Relaxed structures from a DFT study of interstitial H near the interface of HfO2 on Ge(001)

They can include metastable forms and reference structures, such as a clean host or a free molecule. Learned potentials proposed many of the starting structures, and made any amorphous part.

A periodic cell (Ge88H5Hf37O86, charge -1), relaxed in r2SCAN:
216
Lattice="11.3521 0 0 0 11.3521 0 -0.0988 -0.4446 27.7928" pbc="T T T"
Ge 11.062 8.833 0.391
Ge 0.4 2.477 0.473
Ge 8.18 5.532 0.506
Ge 5.875 7.962 0.481
Ge 8.736 0.024 0.642
Ge 2.701 0.06 0.582
Ge 5.142 3.246 0.65
Ge 3.334 5.022 0.665
Ge 9.836 7.047 1.639
Ge 7.087 9.809 1.694
Ge 4.229 1.386 1.927
Ge 1.491 4.104 1.949
Ge 4.231 6.909 1.948
Ge 1.308 9.912 1.919
Ge 10.101 1.421 2.033
Ge 6.961 4.113 2.028
Ge 11.297 5.621 3.134
Ge 2.772 8.423 3.241
Ge 8.494 8.423 3.219
Ge 5.677 11.225 3.193
Ge 8.515 2.759 3.344
Ge 2.802 2.68 3.445
Ge 5.663 5.605 3.459
Ge 0.014 11.264 3.473
Ge 1.359 6.979 4.645
Ge 7.094 1.26 4.68
Ge 9.925 4.238 4.702
Ge 4.234 9.845 4.665
Ge 9.882 9.797 4.735
Ge 4.231 4.14 4.795
Ge 7.104 7.061 4.761
Ge 1.418 1.313 4.882
Ge 5.69 2.698 6.126
Ge 2.778 5.587 6.111
Ge 11.319 8.374 6.117
Ge 5.637 8.452 6.141
Ge 8.482 11.23 6.136
Ge 11.314 2.784 6.172
Ge 8.515 5.63 6.164
Ge 2.863 11.224 6.2
Ge 7.086 4.15 7.536
Ge 4.191 7.004 7.529
Ge 1.392 9.783 7.546
Ge 4.289 1.316 7.595
Ge 9.885 1.317 7.555
Ge 1.402 4.196 7.576
Ge 9.931 7.01 7.618
Ge 7.075 9.847 7.573
Ge -0.032 -0.136 8.941
Ge 5.628 5.577 8.919
Ge 5.694 -0.103 9.013
Ge 2.842 2.764 8.964
Ge 8.513 2.768 8.979
Ge -0.018 5.561 9.019
Ge 2.779 8.381 8.994
Ge 8.479 8.437 9.006
Ge 1.401 1.304 10.305
Ge 7.089 6.92 10.343
Ge 7.106 1.353 10.405
Ge 4.235 4.195 10.422
Ge 9.905 4.171 10.439
Ge 4.234 9.806 10.358
Ge 1.348 7.003 10.467
Ge 9.922 9.845 10.463
Ge 2.841 -0.063 11.714
Ge 5.631 8.332 11.72
Ge 0.011 2.665 11.768
Ge 5.697 2.775 11.813
Ge 8.721 5.833 11.829
Ge 8.57 0.01 11.863
Ge 2.75 5.562 11.872
Ge -0.005 8.455 11.948
Ge 7.334 4.165 12.99
Ge 7.059 9.854 13.033
Ge 4.193 1.361 13.152
Ge 4.203 6.967 13.249
Ge 1.306 4.117 13.264
Ge 1.509 9.954 13.255
Ge 10.038 1.343 13.399
Ge 10.42 7.377 13.98
Ge 5.961 5.639 14.257
Ge 5.521 -0.217 14.41
Ge 9.059 3.304 14.533
Ge 10.815 5.041 14.568
Ge 8.25 8.388 14.56
Ge 3.159 8.743 14.61
Ge 2.624 2.532 14.653
O 6.853 7.205 14.679
Ge 0.281 0.068 14.861
H 0.026 8.143 14.923
O 4.369 9.998 15.233
O 1.488 1.328 15.515
H 6.326 0.438 15.552
H -0.02 4.997 16.003
O 5.902 5.199 15.983
O 3.499 2.852 16.122
O 2.542 8.462 16.214
O 8.651 3.032 16.253
O 7.926 8.859 16.259
O 10.908 10.755 16.295
O 2.999 5.646 16.371
O 8.479 5.965 16.686
Hf 6.573 7.128 16.824
O -0.035 7.915 17.1
O 4.941 8.068 17.171
O 4.306 0.542 17.324
Hf 7.471 4.193 17.43
Hf 1.817 6.904 17.443
O 8.055 0.502 17.478
O 5.752 3.035 17.492
Hf 3.996 9.808 17.548
O 2.063 10.652 17.546
Hf 3.961 4.399 17.55
Hf 2.403 1.321 17.677
Hf 6.186 1.115 17.947
O 0.241 5.658 17.949
Hf 0.228 9.73 18.036
O 2.18 3.336 18.119
Hf 8.138 9.822 18.146
Hf 9.802 6.732 18.227
O 6.081 10.283 18.212
O 5.796 5.627 18.339
Hf 9.705 1.554 18.498
O 7.58 7.707 18.517
O 0.48 1.209 18.557
O 9.848 10.896 18.79
O 2.785 5.681 18.902
O 1.872 8.338 18.896
O 9.823 8.631 18.923
O 8.008 2.708 18.953
O 10.433 3.474 18.958
O 8.285 5.246 18.959
Hf 0.875 4.272 19.294
O 3.934 9.894 19.569
O 2.866 1.131 19.736
O 5.738 0.981 19.849
O 4.231 3.764 19.866
Hf 6.744 6.429 19.909
O 0.546 10.216 20.064
O 7.744 10.197 20.128
O 10.199 6.108 20.195
Hf 9.033 4.019 20.455
O 5.944 8.162 20.498
Hf 0.991 0.863 20.636
O 10.052 1.355 20.58
Hf 5.733 10.243 20.556
Hf 2.412 9.1 20.75
O 1.237 2.876 20.827
Hf 4.41 2.084 20.883
Hf 3.382 5.432 20.855
Hf 9.6 10.355 20.911
O 1.224 5.447 21.015
O 7.815 5.428 21.322
O 3.33 7.359 21.333
O 5.345 5.782 21.47
O 10.434 3.899 21.902
Hf 10.966 6.747 21.937
O 9.535 8.56 21.9
O 8.041 3.003 22.04
O 4.172 9.55 22.03
O 2.012 10.845 21.973
O 0.889 8.322 22.127
O 5.428 0.323 22.206
O 10.89 -0.142 22.346
O 8.367 0.127 22.348
Hf 5.16 7.762 22.393
O 3.207 1.748 22.47
O 5.324 3.147 22.492
O 3.02 4.394 22.54
Hf 0.991 3.886 22.627
Hf 9.657 1.817 22.715
O 6.747 9.21 22.714
Hf 6.762 4.489 22.759
Hf 3.649 -0.124 23.285
O 9.523 6.428 23.35
O 0.343 2.04 23.385
O 6.762 6.693 23.37
Hf 0.594 9.88 23.439
O 0.624 5.721 23.522
Hf 8.376 8.198 23.637
Hf 6.817 -0.188 23.71
Hf 3.846 3.203 23.971
O 4.591 7.483 24.317
O 2.433 9.872 24.287
O 9.546 3.402 24.413
O 10.328 9.053 24.427
O 9.284 0.971 24.601
O 5 10.422 24.606
O 6.716 1.623 24.722
O 1.855 3.687 24.666
O 7.375 4.537 24.718
O 4.872 4.723 24.786
O 3.105 1.395 24.914
O 7.968 9.88 24.882
O 0.287 -0.149 25.126
Hf 9.367 5.375 25.061
Hf 1.127 1.715 25.231
Hf 6.073 6.301 25.284
Hf 1.445 5.731 25.438
O 8.122 6.996 25.462
Hf 3.678 8.877 25.541
Hf 8.253 2.437 25.616
Hf 9.71 10.625 25.577
O 2.177 7.529 25.671
O 10.996 5.736 26.16
O 11.171 2.461 26.638
O 5.229 7.812 26.637
O 8.627 4.113 26.935
O 2.591 4.958 26.91
H 0.274 8.049 26.859
O 8.495 0.592 26.971
H 5.516 2.415 27.027
O 3.383 9.952 27.219
O 1.565 0.884 27.566
O 6.685 6.047 27.591
O 9.846 9.776 27.568

A periodic cell (Ge88H5Hf37O86, charge -1), relaxed in r2SCAN:
216
Lattice="11.3521 0 0 0 11.3521 0 -0.0988 -0.4446 27.7928" pbc="T T T"
Ge 0.336 2.409 0.473
Ge 8.144 5.493 0.535
Ge 5.856 7.93 0.49
Ge 11.125 8.717 0.468
Ge 2.643 0.015 0.629
Ge 5.105 3.201 0.631
Ge 3.28 4.958 0.617
Ge 8.826 11.225 0.693
Ge 9.826 6.988 1.682
Ge 7.085 9.759 1.709
Ge 4.202 1.352 1.929
Ge 1.451 4.059 1.934
Ge 4.183 6.864 1.911
Ge 6.918 4.061 2.033
Ge 1.304 9.864 1.999
Ge 10.088 1.369 2.078
Ge 11.293 5.579 3.158
Ge 8.487 8.391 3.243
Ge 5.675 11.208 3.192
Ge 2.78 8.378 3.27
Ge 2.778 2.654 3.441
Ge 8.488 2.722 3.353
Ge 5.626 5.58 3.442
Ge 0.017 11.245 3.526
Ge 7.073 1.245 4.702
Ge 9.911 4.209 4.705
Ge 1.355 6.951 4.671
Ge 4.242 9.82 4.667
Ge 4.203 4.122 4.793
Ge 7.079 7.033 4.757
Ge 9.866 9.786 4.76
Ge 1.422 1.306 4.914
Ge 5.673 2.701 6.135
Ge 2.778 5.569 6.137
Ge 5.646 8.445 6.149
Ge 11.321 8.373 6.129
Ge 11.313 2.789 6.187
Ge 8.506 5.617 6.156
Ge 2.88 11.21 6.203
Ge 8.476 11.231 6.159
Ge 7.077 4.166 7.54
Ge 4.197 7.008 7.537
Ge 4.292 1.307 7.603
Ge 9.887 1.335 7.565
Ge 1.397 4.194 7.607
Ge 9.919 7.011 7.609
Ge 1.398 9.79 7.551
Ge 7.068 9.851 7.588
Ge -0.016 -0.107 8.939
Ge 5.633 5.596 8.941
Ge 5.708 -0.085 9.034
Ge 2.844 2.745 8.973
Ge 8.501 2.787 8.98
Ge -0.003 5.619 9.026
Ge 2.793 8.396 8.995
Ge 8.502 8.466 9.005
Ge 1.412 1.301 10.339
Ge 7.131 1.373 10.428
Ge 4.236 4.193 10.402
Ge 9.949 4.18 10.408
Ge 7.039 7.042 10.356
Ge 4.238 9.824 10.36
Ge 9.934 9.888 10.446
Ge 1.366 7.049 10.487
Ge 2.847 -0.093 11.742
Ge 8.521 5.688 11.731
Ge 0.034 2.706 11.776
Ge 5.677 2.774 11.807
Ge 2.775 5.569 11.835
Ge 5.634 8.447 11.811
Ge 8.615 0.043 11.879
Ge -0.011 8.53 11.947
Ge 4.19 1.36 13.149
Ge 7.263 4.125 13.118
Ge 7.046 10.023 13.115
Ge 1.329 4.158 13.249
Ge 4.18 7.001 13.211
Ge 9.891 7.04 13.312
Ge 1.512 9.963 13.318
Ge 10.095 1.387 13.411
Ge 5.893 5.697 14.287
Ge 10.818 5.124 14.48
H 1.381 7.133 14.508
Ge 8.202 8.427 14.511
Ge 5.591 -0.011 14.559
Ge 2.698 2.622 14.604
Ge 9.118 3.33 14.563
Ge 2.541 8.162 14.567
O 6.781 7.28 14.692
Ge 0.418 0.203 14.881
O 4.631 10.203 15.445
H 6.465 0.877 15.484
O 1.626 1.441 15.565
O 3.841 3.264 15.713
H 11.268 5.384 15.905
O 5.873 5.293 16.016
O 8.048 8.88 16.24
O 8.7 3.077 16.267
O 3.048 5.818 16.293
O 2.633 8.546 16.277
O 11.022 10.841 16.269
O 8.492 6.004 16.654
Hf 6.618 7.187 16.841
O -0.032 7.974 17.035
O 5.009 8.097 17.306
Hf 7.52 4.246 17.441
Hf 4.061 4.506 17.359
Hf 1.846 6.956 17.447
Hf 4.092 9.875 17.397
O 8.086 0.595 17.52
O 4.335 0.725 17.463
O 5.806 3.121 17.491
O 2.119 10.668 17.564
O 2.339 3.325 17.902
O 0.284 5.674 17.878
Hf 6.23 1.238 18.049
Hf 2.418 1.269 17.968
Hf 0.299 9.776 17.979
Hf 8.144 9.924 18.117
Hf 9.856 6.782 18.177
O 6.157 10.385 18.231
O 5.868 5.679 18.349
O 7.682 7.785 18.509
Hf 9.728 1.606 18.581
O 0.484 1.309 18.669
O 9.922 10.912 18.692
O 2.846 5.656 18.819
O 10.477 3.548 18.914
O 8.333 5.316 18.94
O 1.846 8.354 18.906
O 8.027 2.782 18.965
O 9.967 8.645 19.048
Hf 1.005 4.236 19.144
O 4.009 9.93 19.538
O 2.843 1.102 19.937
Hf 6.806 6.513 19.91
O 5.798 1.025 19.959
O 4.236 3.733 19.971
O 0.61 10.314 20.023
O 10.245 6.156 20.09
O 7.876 10.239 20.153
Hf 9.138 4.15 20.43
O 6.015 8.233 20.53
O 10.035 1.502 20.649
Hf 5.77 10.294 20.585
O 1.211 2.931 20.747
Hf 2.463 9.166 20.688
Hf 9.802 9.964 20.72
Hf 3.41 5.447 20.808
Hf 0.878 0.919 20.874
O 1.305 5.426 20.886
Hf 4.434 2.09 21.019
O 7.881 5.538 21.307
O 3.356 7.404 21.261
O 5.38 5.817 21.433
O 10.484 4.371 21.923
Hf 10.898 6.636 21.925
O 9.414 8.358 21.862
O 8.102 3.125 21.99
O 0.793 8.303 21.962
O 4.172 9.606 22.012
O 1.935 10.85 22.062
O 5.343 0.368 22.328
O 10.744 10.982 22.258
Hf 5.131 7.801 22.383
O 3.137 1.792 22.529
Hf 0.996 3.949 22.52
O 8.134 0.303 22.554
O 3.036 4.466 22.564
Hf 9.445 1.712 22.695
O 5.32 3.169 22.653
Hf 6.781 4.551 22.702
O 6.704 9.245 22.798
O 0.297 1.946 23.041
Hf 3.566 -0.119 23.351
O 9.512 6.399 23.439
O 6.712 6.728 23.353
Hf 0.591 9.738 23.383
O 0.765 5.832 23.465
Hf 8.332 8.161 23.676
Hf 6.706 -0.22 23.866
Hf 3.731 3.258 24.028
O 2.448 9.662 24.194
O 4.543 7.481 24.304
O 9.512 3.371 24.426
O 10.327 8.937 24.399
O 1.653 3.639 24.572
O 7.264 4.637 24.645
O 9.655 0.93 24.683
O 4.89 10.462 24.72
O 2.859 1.364 24.91
O 8.021 9.89 24.915
O 6.988 1.513 24.964
Hf 0.866 1.668 25.022
O 4.693 4.733 24.977
O 0.405 -0.32 25.082
Hf 9.244 5.348 25.095
Hf 5.995 6.283 25.269
Hf 1.381 5.692 25.412
O 8.046 7.017 25.49
Hf 3.613 8.816 25.589
Hf 9.812 10.489 25.596
Hf 8.568 2.253 25.811
O 2.162 7.446 25.815
O 10.933 5.691 26.116
O 11.001 2.302 26.631
O 5.212 7.799 26.65
O 8.579 4.082 26.945
O 2.448 4.752 26.874
O 8.652 0.441 27.026
H 5.494 2.348 27.026
H 0.406 7.91 26.979
O 3.295 9.918 27.242
O 1.452 0.784 27.644
O 6.669 6.021 27.621
O 9.921 9.635 27.602

A periodic cell (Ge88H5Hf37O86, charge -1), relaxed in r2SCAN:
216
Lattice="11.3521 0 0 0 11.3521 0 -0.0988 -0.4446 27.7928" pbc="T T T"
Ge 11.08 8.846 0.404
Ge 0.421 2.485 0.488
Ge 8.201 5.54 0.519
Ge 5.895 7.973 0.491
Ge 2.719 0.063 0.601
Ge 8.751 0.035 0.654
Ge 5.16 3.254 0.665
Ge 3.349 5.029 0.669
Ge 9.86 7.057 1.657
Ge 7.105 9.82 1.711
Ge 4.248 1.393 1.943
Ge 4.247 6.918 1.95
Ge 1.325 9.92 1.94
Ge 10.119 1.43 2.042
Ge 1.512 4.112 1.964
Ge 6.98 4.123 2.044
Ge 11.323 5.631 3.155
Ge 8.515 8.436 3.235
Ge 5.698 11.235 3.213
Ge 2.797 8.43 3.252
Ge 8.537 2.768 3.358
Ge 2.823 2.691 3.461
Ge 5.677 5.62 3.465
Ge 0.032 11.28 3.486
Ge 7.117 1.272 4.7
Ge 9.948 4.246 4.717
Ge 1.394 6.988 4.666
Ge 4.257 9.848 4.683
Ge 4.252 4.154 4.807
Ge 7.119 7.071 4.769
Ge 9.904 9.814 4.752
Ge 1.439 1.323 4.899
Ge 5.712 2.718 6.138
Ge 2.807 5.591 6.142
Ge 0.002 8.393 6.126
Ge -0.011 2.798 6.193
Ge 8.528 5.638 6.168
Ge 5.666 8.458 6.163
Ge 2.884 11.229 6.211
Ge 8.504 11.243 6.162
Ge 4.312 1.327 7.59
Ge 9.911 1.336 7.578
Ge 1.427 4.202 7.61
Ge 7.108 4.167 7.557
Ge 4.22 7.016 7.562
Ge 9.956 7.018 7.6
Ge 1.419 9.795 7.573
Ge 7.096 9.859 7.6
Ge -0.007 -0.116 8.967
Ge 5.706 -0.078 9.02
Ge 2.875 2.754 8.983
Ge 8.523 2.775 9.005
Ge 0.001 5.602 9.023
Ge 5.647 5.574 8.96
Ge 2.8 8.387 9.026
Ge 8.554 8.463 9.007
Ge 1.429 1.307 10.342
Ge 7.127 6.982 10.327
Ge 7.136 1.345 10.43
Ge 9.978 4.153 10.437
Ge 4.258 9.83 10.366
Ge 4.284 4.146 10.454
Ge 1.373 6.997 10.494
Ge 9.965 9.864 10.502
Ge 5.73 8.42 11.703
Ge 2.821 -0.105 11.757
Ge 0.045 2.665 11.819
Ge 2.757 5.484 11.849
Ge 8.532 5.612 11.77
Ge 8.604 0.025 11.893
Ge 5.751 2.751 11.86
Ge 0.009 8.443 11.991
H 2.942 8.282 12.139
Ge 3.971 7.258 12.965
Ge 7.07 9.924 13.087
Ge 4.172 1.365 13.156
Ge 7.249 4.144 13.238
Ge 1.335 4.12 13.315
Ge 1.5 9.909 13.349
Ge 10.051 1.356 13.437
Ge 9.871 6.981 13.35
Ge 5.647 5.642 14.3
Ge 5.506 -0.167 14.45
Ge 10.823 5.089 14.54
Ge 8.119 8.303 14.531
Ge 9.122 3.292 14.607
Ge 2.635 2.533 14.682
O 6.656 7.213 14.692
Ge 3.184 8.765 14.71
Ge 0.274 0.076 14.896
O 4.389 10.039 15.299
O 1.503 1.328 15.541
H 6.326 0.513 15.563
H 11.284 5.361 15.959
O 3.538 2.857 16.127
O 5.829 5.175 16.052
O 7.962 8.779 16.245
O 8.749 2.994 16.337
O 2.591 8.487 16.319
O 10.895 10.807 16.347
O 2.987 5.653 16.38
O 8.445 5.926 16.662
Hf 6.541 7.087 16.838
O -0.014 7.914 17.03
O 4.953 8.069 17.232
O 4.317 0.555 17.369
Hf 7.48 4.17 17.43
O 8.058 0.474 17.46
O 5.772 3.017 17.511
Hf 3.983 4.415 17.547
Hf 1.806 6.904 17.459
Hf 4.014 9.817 17.588
O 2.069 10.654 17.587
Hf 2.412 1.319 17.705
O 0.228 5.646 17.94
Hf 6.207 1.107 17.981
Hf 0.227 9.715 18.044
O 2.184 3.335 18.112
Hf 8.144 9.8 18.141
Hf 9.793 6.719 18.195
O 6.09 10.276 18.224
O 5.785 5.615 18.39
Hf 9.712 1.546 18.462
O 7.592 7.683 18.518
O 0.482 1.213 18.577
O 9.835 10.896 18.815
O 2.778 5.674 18.91
O 1.814 8.319 18.942
O 9.834 8.619 18.856
O 8.01 2.669 18.966
O 10.434 3.464 18.968
O 8.29 5.219 18.954
Hf 0.879 4.263 19.292
O 3.936 9.882 19.605
O 2.865 1.127 19.761
O 5.747 0.966 19.881
O 4.228 3.754 19.876
Hf 6.759 6.425 19.924
O 0.527 10.219 20.084
O 7.748 10.17 20.126
O 10.19 6.137 20.179
Hf 9.032 3.991 20.455
O 5.949 8.153 20.514
Hf 0.98 0.864 20.649
O 10.061 1.357 20.593
Hf 5.745 10.232 20.587
O 1.24 2.88 20.834
Hf 2.399 9.095 20.77
Hf 4.408 2.077 20.894
Hf 3.386 5.427 20.857
Hf 9.591 10.389 20.928
O 1.218 5.448 21.018
O 7.823 5.409 21.326
O 3.331 7.354 21.341
O 5.348 5.775 21.486
O 10.431 3.902 21.905
Hf 10.961 6.752 21.925
O 9.539 8.575 21.901
O 2.006 10.844 21.992
O 8.04 2.993 22.055
O 4.166 9.542 22.06
O 5.425 0.319 22.23
O 0.89 8.32 22.151
O 10.885 -0.132 22.375
O 8.358 0.134 22.351
Hf 5.156 7.755 22.403
O 3.209 1.748 22.487
O 5.326 3.144 22.5
O 3.02 4.398 22.548
Hf 0.991 3.894 22.631
Hf 9.663 1.822 22.724
O 6.744 9.221 22.716
Hf 6.761 4.486 22.767
Hf 3.646 -0.125 23.299
O 9.521 6.438 23.342
O 0.348 2.048 23.393
O 6.769 6.698 23.375
O 0.612 5.722 23.533
Hf 0.593 9.884 23.455
Hf 8.379 8.209 23.633
Hf 6.814 -0.177 23.729
Hf 3.85 3.206 23.978
O 4.601 7.486 24.333
O 2.429 9.879 24.316
O 9.562 3.408 24.424
O 10.325 9.06 24.439
O 9.268 0.978 24.607
O 5.002 10.427 24.627
O 6.706 1.635 24.738
O 1.859 3.695 24.673
O 7.392 4.536 24.728
O 4.891 4.726 24.783
O 3.108 1.403 24.93
O 7.965 9.883 24.89
O 0.281 -0.137 25.142
Hf 9.385 5.387 25.054
Hf 1.132 1.725 25.237
Hf 6.088 6.306 25.29
Hf 1.448 5.734 25.442
O 8.133 6.999 25.463
Hf 8.249 2.459 25.617
Hf 3.688 8.882 25.555
Hf 9.705 10.635 25.586
O 2.188 7.528 25.684
O 11.002 5.748 26.172
O 5.248 7.819 26.647
O 11.194 2.475 26.657
O 8.639 4.12 26.948
O 2.599 4.956 26.915
H 0.298 8.061 26.875
O 8.5 0.598 26.984
H 5.537 2.418 27.044
O 3.399 9.948 27.244
O 1.58 0.885 27.588
O 6.709 6.06 27.609
O 9.857 9.783 27.58

A periodic cell (Ge88H5Hf37O86, charge -1), relaxed in r2SCAN:
216
Lattice="11.3521 0 0 0 11.3521 0 -0.0988 -0.4446 27.7928" pbc="T T T"
Ge 11.062 8.836 0.397
Ge 0.395 2.477 0.475
Ge 8.181 5.531 0.508
Ge 5.876 7.962 0.485
Ge 8.733 0.025 0.643
Ge 2.699 0.058 0.584
Ge 5.138 3.246 0.654
Ge 3.332 5.018 0.675
Ge 9.835 7.052 1.643
Ge 7.083 9.814 1.695
Ge 4.221 1.389 1.931
Ge 4.229 6.909 1.947
Ge 1.304 9.916 1.928
Ge 10.096 1.423 2.033
Ge 1.486 4.1 1.952
Ge 6.956 4.116 2.032
Ge 11.296 5.622 3.133
Ge 2.773 8.422 3.241
Ge 8.491 8.433 3.22
Ge 5.673 11.23 3.193
Ge 8.512 2.762 3.344
Ge 2.795 2.684 3.451
Ge 5.656 5.61 3.461
Ge 0.01 11.274 3.478
Ge 1.36 6.977 4.644
Ge 7.087 1.268 4.681
Ge 9.922 4.245 4.697
Ge 4.232 9.847 4.66
Ge 9.874 9.813 4.741
Ge 4.223 4.146 4.8
Ge 7.099 7.069 4.756
Ge 1.411 1.323 4.891
Ge 5.686 2.707 6.129
Ge 2.77 5.587 6.123
Ge 11.321 8.382 6.104
Ge 5.64 8.461 6.14
Ge 8.472 11.249 6.147
Ge 11.305 2.799 6.179
Ge 8.508 5.636 6.152
Ge 2.861 11.223 6.189
Ge 7.088 4.165 7.535
Ge 4.187 7.021 7.528
Ge 1.381 9.795 7.532
Ge 4.283 1.312 7.583
Ge 9.872 1.342 7.569
Ge 1.394 4.198 7.595
Ge 9.929 7.014 7.594
Ge 7.069 9.858 7.584
Ge 11.318 -0.117 8.928
Ge 5.614 5.577 8.91
Ge 5.683 -0.089 9.021
Ge 2.816 2.719 8.959
Ge 8.507 2.8 9.006
Ge -0.031 5.593 9.02
Ge 2.774 8.409 8.982
Ge 8.516 8.463 8.993
Ge 1.328 1.326 10.335
Ge 7.044 7.009 10.297
Ge 7.108 1.355 10.414
Ge 4.207 4.177 10.375
Ge 1.356 7.027 10.45
Ge 4.204 9.837 10.368
Ge 9.993 4.132 10.465
Ge 9.939 9.873 10.469
Ge 2.747 -0.085 11.726
Ge 8.504 5.653 11.694
Ge 5.632 8.401 11.733
Ge 5.633 2.749 11.788
Ge 2.753 5.56 11.808
Ge 8.594 0.038 11.876
Ge 0.217 2.84 11.911
Ge -0.012 8.452 11.962
Ge 7.012 9.963 13.047
Ge 4.065 1.404 13.149
Ge 7.237 4.083 13.077
Ge 4.197 6.992 13.17
Ge 10.102 1.392 13.335
Ge 9.826 7.007 13.309
Ge 1.456 9.927 13.346
Ge 1.517 4.608 13.731
Ge 5.888 5.64 14.276
Ge 5.441 -0.134 14.409
Ge 9.049 3.242 14.545
Ge 10.642 5.09 14.542
Ge 8.145 8.4 14.508
H 2.135 5.768 14.594
Ge 3.18 8.726 14.612
Ge 2.596 2.625 14.739
O 6.747 7.228 14.688
Ge 0.237 0.118 14.894
O 4.36 10.017 15.234
H 6.258 0.535 15.535
O 1.454 1.377 15.535
O 5.912 5.17 15.991
H 10.992 5.396 15.984
O 3.519 2.795 16.211
O 2.6 8.429 16.224
O 7.983 8.804 16.24
O 8.649 2.983 16.268
O 10.878 10.82 16.343
O 3.118 5.647 16.489
O 8.462 5.934 16.673
Hf 6.573 7.095 16.833
O 0.018 7.915 17.027
O 4.972 8.07 17.193
O 4.324 0.524 17.357
Hf 7.484 4.169 17.433
O 8.075 0.47 17.475
O 5.772 3.014 17.529
Hf 1.844 6.898 17.456
Hf 4.009 9.798 17.55
O 2.073 10.64 17.523
Hf 3.986 4.348 17.65
Hf 2.419 1.311 17.697
O 0.264 5.639 17.911
Hf 6.211 1.089 17.963
Hf 0.239 9.716 18.029
Hf 8.158 9.795 18.142
O 2.168 3.318 18.165
Hf 9.826 6.705 18.177
O 6.1 10.266 18.215
O 5.813 5.605 18.361
Hf 9.727 1.526 18.487
O 7.593 7.688 18.515
O 0.493 1.175 18.576
O 9.848 8.601 18.841
O 9.847 10.876 18.835
O 1.876 8.322 18.902
O 8.029 2.676 18.958
O 10.451 3.451 18.953
O 8.311 5.225 18.952
O 2.755 5.655 18.969
Hf 0.874 4.293 19.323
O 3.94 9.879 19.573
O 2.883 1.12 19.756
O 5.757 0.962 19.865
O 4.25 3.751 19.895
Hf 6.769 6.421 19.915
O 0.573 10.199 20.064
O 7.749 10.159 20.127
O 10.244 6.101 20.162
Hf 9.046 3.988 20.443
O 5.949 8.146 20.501
Hf 0.997 0.856 20.64
O 10.066 1.354 20.591
Hf 5.741 10.226 20.559
O 1.249 2.872 20.842
Hf 2.416 9.094 20.757
Hf 4.428 2.063 20.908
Hf 3.389 5.421 20.895
Hf 9.584 10.374 20.94
O 1.225 5.442 21.065
O 7.845 5.417 21.316
O 3.338 7.349 21.352
O 5.363 5.771 21.477
O 10.438 3.886 21.903
Hf 10.969 6.734 21.931
O 9.538 8.557 21.894
O 8.044 2.99 22.034
O 4.178 9.544 22.036
O 2.015 10.836 21.985
O 0.893 8.307 22.138
O 5.429 0.32 22.216
O 8.364 0.126 22.345
O 10.895 -0.145 22.362
Hf 5.169 7.755 22.399
O 3.216 1.742 22.489
O 5.33 3.149 22.516
Hf 0.996 3.876 22.648
O 3.024 4.394 22.582
Hf 9.667 1.819 22.722
O 6.751 9.208 22.714
Hf 6.781 4.484 22.751
Hf 3.65 -0.131 23.295
O 9.518 6.423 23.342
O 0.345 2.033 23.403
O 6.767 6.686 23.373
Hf 0.597 9.869 23.446
O 0.598 5.701 23.549
Hf 8.38 8.191 23.636
Hf 6.815 -0.193 23.722
Hf 3.856 3.196 24.002
O 4.595 7.473 24.322
O 2.435 9.865 24.298
O 9.545 3.395 24.412
O 10.326 9.046 24.428
O 9.275 0.963 24.6
O 5.006 10.414 24.613
O 6.71 1.617 24.732
O 1.857 3.675 24.691
O 7.377 4.532 24.713
O 4.864 4.712 24.844
O 3.111 1.384 24.931
O 7.967 9.872 24.885
O 0.286 -0.16 25.135
Hf 9.376 5.373 25.057
Hf 1.132 1.703 25.247
Hf 6.076 6.292 25.291
Hf 1.437 5.722 25.453
O 8.13 6.988 25.462
Hf 3.678 8.864 25.548
Hf 8.251 2.434 25.619
Hf 9.709 10.621 25.58
O 2.176 7.52 25.675
O 10.988 5.734 26.179
O 11.161 2.453 26.64
O 5.233 7.81 26.64
O 8.621 4.11 26.937
O 2.574 4.96 26.93
H 0.278 8.053 26.866
O 8.493 0.59 26.972
H 5.511 2.41 27.033
O 3.379 9.944 27.225
O 1.561 0.882 27.567
O 6.689 6.05 27.596
O 9.843 9.776 27.572
